compound & symmetry & functional & remark & result \\
\hline
BaSrSb & P4/nmm & PET-OMat-S (machine-learned potential) & - & shear modulus (Hill average) 13.84 GPa; Young's modulus (Hill average) 35.15 GPa; elastic constant C11 41.40 GPa; elastic constant C12 15.08 GPa; elastic constant C13 16.10 GPa; elastic constant C33 53.46 GPa \\
YAgSSe & R-3m & DFT (PBEsol) & - & shear modulus (Hill average) 19.18 GPa; Young's modulus (Hill average) 52.76 GPa; elastic constant C11 93.68 GPa; elastic constant C12 66.82 GPa; elastic constant C13 54.26 GPa \\
Cu2HgSnSSe3 & Cm & DFT (PBEsol) & - & shear modulus (Hill average) 21.83 GPa; Young's modulus (Hill average) 58.92 GPa; highest zone-centre vibration of the computed cell 302.7 cm⁻¹; Poisson's ratio (Hill average) 0.349; longitudinal speed of sound in a polycrystal 3.844 km/s; transverse speed of sound in a polycrystal 1.849 km/s \\
CsTlSnF6 & P312 & PET-MAD-S 1.6 (machine-learned potential) & - & shear modulus (Hill average) 5.51 GPa; Young's modulus (Hill average) 14.88 GPa; elastic constant C11 36.67 GPa; elastic constant C12 28.62 GPa; elastic constant C13 11.72 GPa; elastic constant C33 12.15 GPa \\
MoW2AlN4 & P3m1 & PET-OMat-S (machine-learned potential) & - & shear modulus (Hill average) 60.97 GPa; Young's modulus (Hill average) 169.4 GPa; elastic constant C11 319.9 GPa; elastic constant C12 202.6 GPa; elastic constant C13 204.2 GPa; elastic constant C33 484.1 GPa \\
CuGa3As2Se2 & P-4m2 & DFT (PBEsol) & - & shear modulus (Hill average) 34.60 GPa; Young's modulus (Hill average) 88.85 GPa; elastic constant C11 121.3 GPa; elastic constant C12 31.70 GPa; elastic constant C13 53.09 GPa; elastic constant C33 98.44 GPa \\
In4AlAsBi4 & R3m & PET-MAD-S 1.6+D3(BJ) (machine-learned potential) & - & shear modulus (Hill average) 20.50 GPa; Young's modulus (Hill average) 52.88 GPa; elastic constant C11 73.21 GPa; elastic constant C12 28.29 GPa; elastic constant C13 24.07 GPa; elastic constant C33 77.60 GPa \\
ordered Mg0.25Cd0.75S0.5Te0.5 & Pm & PET-OMAD-S (machine-learned potential) & - & shear modulus (Hill average) 14.22 GPa; Young's modulus (Hill average) 38.72 GPa; Poisson's ratio (Hill average) 0.361; longitudinal speed of sound in a polycrystal 3.648 km/s; transverse speed of sound in a polycrystal 1.700 km/s; elastic Debye temperature 186.1 K \\
Zr3Ag3Cu2 & P-62m & PET-OMAD-S (machine-learned potential) & - & shear modulus (Hill average) 29.90 GPa; Young's modulus (Hill average) 82.29 GPa; elastic constant C11 178.8 GPa; elastic constant C12 75.24 GPa; elastic constant C13 110.4 GPa; elastic constant C33 105.9 GPa \\
HfZrN2O & I4mm & BEEF-vdW & - & shear modulus (Hill average) 39.86 GPa; Young's modulus (Hill average) 110.0 GPa; elastic constant C11 186.1 GPa; elastic constant C12 131.5 GPa; elastic constant C13 120.0 GPa \\
Be2AuGaSe4 & I-42m & MACE-MPA-0+D3(BJ) (machine-learned potential) & - & shear modulus (Hill average) 20.69 GPa; Young's modulus (Hill average) 56.71 GPa; elastic constant C11 88.00 GPa; elastic constant C12 58.72 GPa; elastic constant C13 65.26 GPa; elastic constant C33 109.7 GPa \\
NaTlSSe & I2_12_12_1 & MACE-MPA-0 (machine-learned potential) & doubtful: it relaxed to a cell whose proportions differ from the given one's by over 8% & shear modulus (Hill average) 7.30 GPa; Young's modulus (Hill average) 19.97 GPa; Poisson's ratio (Hill average) 0.368; longitudinal speed of sound in a polycrystal 2.797 km/s; transverse speed of sound in a polycrystal 1.277 km/s; elastic Debye temperature 135.8 K \\
Sc4NiIr3 & I4/mmm & PET-OMat-S (machine-learned potential) & - & shear modulus (Hill average) 57.85 GPa; Young's modulus (Hill average) 153.2 GPa; elastic constant C11 229.4 GPa; elastic constant C12 91.79 GPa; elastic constant C13 118.3 GPa; elastic constant C33 191.8 GPa \\
Ba2AgO2F & R-3m & r2SCAN meta-GGA & - & shear modulus (Hill average) 13.15 GPa; Young's modulus (Hill average) 36.34 GPa; elastic constant C11 80.37 GPa; elastic constant C12 51.15 GPa; elastic constant C13 40.35 GPa \\
In4Al3PAs6 & R3m & MACE-MPA-0 (machine-learned potential) & - & shear modulus (Hill average) 25.41 GPa; Young's modulus (Hill average) 67.10 GPa; elastic constant C11 104.2 GPa; elastic constant C12 45.06 GPa; elastic constant C13 36.52 GPa; elastic constant C33 116.4 GPa \\
PbZn3Hg2S5Se & Cm & PET-MAD-S 1.6 (machine-learned potential) & - & shear modulus (Hill average) 15.73 GPa; Young's modulus (Hill average) 42.78 GPa; Poisson's ratio (Hill average) 0.360; longitudinal speed of sound in a polycrystal 3.437 km/s; transverse speed of sound in a polycrystal 1.608 km/s; elastic Debye temperature 187.5 K \\
Na2SrAsF & P4/mmm & DFT (PBEsol) & - & shear modulus (Hill average) 30.27 GPa; Young's modulus (Hill average) 72.74 GPa; elastic constant C11 92.85 GPa; elastic constant C12 19.55 GPa; elastic constant C13 14.33 GPa \\
CsTaF3 & Pm-3m & GAM & - & shear modulus (Hill average) 7.22 GPa; Young's modulus (Hill average) 20.92 GPa; elastic constant C11 98.62 GPa; elastic constant C12 51.77 GPa; elastic constant C44 2.35 GPa; Poisson's ratio (Hill average) 0.448 \\
ordered HfGeSe0.25S0.75 & I4mm & PET-OMat-S (machine-learned potential) & - & shear modulus (Hill average) 75.78 GPa; Young's modulus (Hill average) 187.6 GPa; highest zone-centre vibration of the computed cell 286.1 cm⁻¹; energy of mixing from HfGeSe and HfGeS in the P4/nmm structure 10.06 meV/atom; Poisson's ratio (Hill average) 0.237; longitudinal speed of sound in a polycrystal 4.915 km/s \\
BaSrCaFeO5 & Imm2 & PET-OMat-S (machine-learned potential) & - & shear modulus (Hill average) 43.57 GPa; Young's modulus (Hill average) 113.5 GPa; highest zone-centre vibration of the computed cell 558.1 cm⁻¹; energy of mixing from BaSr2FeO5 and BaCa2FeO5 in the Immm structure 7.989 meV/atom; Poisson's ratio (Hill average) 0.303; longitudinal speed of sound in a polycrystal 5.533 km/s \\
TiNb2Si2C5 & P3m1 & SevenNet-0 (machine-learned potential) & - & shear modulus (Hill average) 54.07 GPa; Young's modulus (Hill average) 149.6 GPa; elastic constant C11 309.0 GPa; elastic constant C12 162.4 GPa; elastic constant C13 156.8 GPa; elastic constant C33 347.3 GPa \\
ScBiS3 & P2_1/m & PBE0 & - & shear modulus (Hill average) 19.12 GPa; Young's modulus (Hill average) 48.28 GPa; Poisson's ratio (Hill average) 0.262; longitudinal speed of sound in a polycrystal 3.655 km/s; transverse speed of sound in a polycrystal 2.075 km/s; elastic Debye temperature 231.3 K \\
GaAlBAs3 & P3m1 & DFT (PBEsol) & - & shear modulus (Hill average) 50.07 GPa; Young's modulus (Hill average) 124.9 GPa; elastic constant C11 146.3 GPa; elastic constant C12 44.80 GPa; elastic constant C13 42.20 GPa \\
Mg2CdTeSe2 & Cc & DFT (PBEsol) & - & shear modulus (Hill average) 13.96 GPa; Young's modulus (Hill average) 37.93 GPa; highest zone-centre vibration of the computed cell 286.1 cm⁻¹; energy of mixing from Mg2CdTe3 and Mg2CdSe3 in the Cc structure 13.19 meV/atom; Poisson's ratio (Hill average) 0.358; longitudinal speed of sound in a polycrystal 3.846 km/s \\
LaIrGe & P4/nmm & HSE06 hybrid DFT & - & shear modulus (Hill average) 51.38 GPa; Young's modulus (Hill average) 123.2 GPa; elastic constant C11 194.8 GPa; elastic constant C12 69.39 GPa; elastic constant C13 32.33 GPa; elastic constant C33 63.62 GPa \\
SrZrAs2O8 & C2/m & DFT (PBEsol) & - & shear modulus (Hill average) 34.16 GPa; Young's modulus (Hill average) 84.26 GPa; Poisson's ratio (Hill average) 0.233; longitudinal speed of sound in a polycrystal 4.823 km/s; transverse speed of sound in a polycrystal 2.844 km/s \\
Ba3BiO & Pm-3m & PET-OMAD-S (machine-learned potential) & - & shear modulus (Hill average) 23.38 GPa; Young's modulus (Hill average) 58.30 GPa; elastic constant C11 70.17 GPa; elastic constant C12 22.50 GPa; elastic constant C44 23.08 GPa; Poisson's ratio (Hill average) 0.247 \\
LuLaC2 & R-3m & SevenNet-l3i5 (machine-learned potential) & - & shear modulus (Hill average) 47.82 GPa; Young's modulus (Hill average) 128.0 GPa; elastic constant C11 190.0 GPa; elastic constant C12 93.29 GPa; elastic constant C13 103.2 GPa; elastic constant C33 211.7 GPa \\
Sr3Ti2HfO9 & P-3m1 & DFT (PBEsol) & - & shear modulus (Hill average) 108.0 GPa; Young's modulus (Hill average) 269.6 GPa; elastic constant C11 319.2 GPa; elastic constant C12 107.1 GPa; elastic constant C13 113.3 GPa \\
Ba3Ti2S6 & I4/mmm & PET-OMat-S (machine-learned potential) & - & shear modulus (Hill average) 24.66 GPa; Young's modulus (Hill average) 63.14 GPa; elastic constant C11 85.06 GPa; elastic constant C12 43.32 GPa; elastic constant C13 24.48 GPa; elastic constant C33 79.73 GPa \\
SrTeO4 & R-3m & MACE-MPA-0 (machine-learned potential) & doubtful: the cell is unstable against strain in DFT & shear modulus (Hill average) 38.97 GPa; Young's modulus (Hill average) 105.1 GPa; elastic constant C11 158.7 GPa; elastic constant C12 126.1 GPa; elastic constant C13 70.00 GPa; elastic constant C33 191.2 GPa \\
Li4AgAu3Se4 & C2/m & SevenNet-l3i5 (machine-learned potential) & - & shear modulus (Hill average) 5.42 GPa; Young's modulus (Hill average) 15.33 GPa; Poisson's ratio (Hill average) 0.415; longitudinal speed of sound in a polycrystal 2.408 km/s; transverse speed of sound in a polycrystal 0.919 km/s; elastic Debye temperature 110.0 K \\